{"formula": "RbSeO2F", "sg": "P21/m", "xc": "HSE06", "mean distance from the Rb site to its 7 nearest neighbours [Å]": 3.024}